Simulation summary

Compound	Space group	System	Theory	Result
rock-salt barium telluride	-	(110) slab, 19.7 Å thick layer	PBEsol	average nearest-neighbor distance 3.414 angstrom; slab thickness d between the centres of the outermost atoms 17.19 angstrom; shortest interatomic distance d_min 3.347 angstrom
ordered AlSe0.5S0.5	P-6m2, #187	point defect Se_{S}⁰, supercell of 32 atoms	rev-vdW-DF2	computed maximum gap around the Fermi energy 1.141 eV; computed gap between the highest occupied and lowest unoccupied levels 1.141 eV